Formula	Space group	Case	observed	Functional	Remark	Result
cobalt (Co)	#225	-	-	AM05	doubtful	density of states within about 0.4 eV of the Fermi level 2.277 states/eV per atom
SiSI2	#12	-	-	rev-vdW-DF2	doubtful	volume 32 Å³/atom
RuV2NbO8	#65	-	-	revPBE	-	net moment 0.1 μB/atom
InGa3As4	#38	+4.5% biaxial strain in the (001) plane	-	LDA	-	volume 25 Å³/atom
Cs3Ag2Cl5	#123	-	-	HSE06@PBE	-	calculated smallest direct gap 3.750 eV
CuIn	R-3m	at 10 GPa	-	PBE	-	calculated band gap 0.0 eV
FeNi5	#164	-	-	r²SCAN	-	net moment 1.1 μB/atom
MgZn5Se3Te3	P3m1	on the lattice of CdZn5Se3Te3	-	PBEsol	-	mean distance to the nearest neighbour 2.519 Å; mean distance from the Mg site to its 4 nearest neighbours 2.720 Å
Ir2Ni2SiGe3	Pm	at 16 GPa	-	AM05	doubtful: the k-mesh, or the interpolation on it, may be too coarse	density of states within about 0.2 eV of the Fermi level 0.354 states/eV per atom
In2Pb	Fd-3m	-	-	PET-OMat-S (machine-learned potential)	-	shear modulus (Hill average) 6.53 GPa; Young's modulus (Hill average) 18.36 GPa; elastic constant C11 39.45 GPa; elastic constant C12 29.41 GPa; elastic constant C44 7.78 GPa
CdZnSeTe	#156	-	-	PBEsol	-	calculated band gap 0.7 eV
rubidium fluoride (RbF)	#225	+1% uniaxial strain along [110]	-	LDA	-	energy relative to the unstrained cell 0.122 meV/atom; uniaxial stress, positive in tension 0.330 GPa
CuGaOS	#156	-	-	PBEsol	-	density of states within about 0.2 eV of the Fermi level 0.307 states/eV per atom
HgZnS2	#156	-2% biaxial strain in the (0001) plane	-	LDA	-	lattice constant a 3.828 Å; lattice constant c 33.18 Å; density 6.508 g/cm³; mean distance to the nearest neighbour 2.355 Å; shortest distance from Hg to its first shell of neighbours 2.443 Å; longest distance from Hg to its first shell of neighbours 2.501 Å
LuCoSn4	Cmmm	-	-	PBE	-	largest spin moment on one atom 0.000 μB
ZrSi5C6	#156	-	-	RPBE	doubtful: it includes the strain energy of another functional's geometry	energy of formation -0.1 eV/atom
GaS	-	sheet	-	rSCAN	-	electron affinity 3.6 eV
K3Bi2	C2/c	-	-	PBEsol	-	volume 40 Å³/atom
Ag2FBr	#38	at 8 GPa	-	PBEsol	-	lattice constant a 3.842 Å; lattice constant c 9.370 Å; density 7.982 g/cm³; mean distance to the nearest neighbour 2.438 Å; shortest distance from F to its first shell of neighbours 2.301 Å; longest distance from F to its first shell of neighbours 2.998 Å
Co4GaGe3	Pmc21	at 1.5 GPa	-	PBE	-	lattice constant a 3.787 Å; lattice constant b 11.20 Å; lattice constant c 4.964 Å; density 8.254 g/cm³; mean distance to the nearest neighbour 2.388 Å; shortest distance from Ga to its first shell of neighbours 2.401 Å
InSc2GaN4	I-4m2	-	-	PBE	-	volume 12 Å³/atom
TaW3	#223	-	-	PBEsol	-	lattice constant a 5.086 Å; density 18.49 g/cm³; mean distance to the nearest neighbour 2.618 Å; shortest distance from W to its first shell of neighbours 2.543 Å; longest distance from W to its first shell of neighbours 3.114 Å
Ni2OSBr2	#25	-	-	rev-vdW-DF2	-	energy of formation -0.5 eV/atom
InAl3O6	#8	-	-	PBE	-	density 4.527 g/cm³; mean distance to the nearest neighbour 1.856 Å; lattice constant a 12.14 Å; lattice constant b 3.029 Å; lattice constant c 6.025 Å; β of the conventional cell 105.0 °
Fe5Pt3Ni2	P4/mmm	+1.5% uniaxial strain along [100]	-	PBEsol	-	volume 13 Å³/atom
HfZr2GeO8	#25	-	-	PBE	-	calculated band gap 1.1 eV
CoAg	R-3m	-	-	PET-OMat-S (machine-learned potential)	-	volume 15 Å³/atom
GaAlAsSb	Pmm2	-	-	MACE-MPA-0 (machine-learned potential)	-	shear modulus (Hill average) 28.20 GPa; Young's modulus (Hill average) 72.40 GPa
anatase TiO2	I41/amd	-0.8% biaxial strain in the (100) plane	unstrained TiO2 (anatase, I41/amd): hole mass 0.8 m_e (298 K)	r²SCAN	-	hole mass (harmonic mean over directions) 1.455 m_e; energy relative to the unstrained cell 1.625 meV/atom; mean in-plane stress, positive in tension -2.682 GPa
TlAl2CAs	P4mm	-	-	LDA	without LO-TO splitting	top optical phonon 606 cm-1
SnSi5N8	#6	-	-	r²SCAN	-	hole mass (harmonic mean over directions) 1.218 m_e
Cd3CuO4	#12	-	-	PBE	-	energy of formation -0.8 eV/atom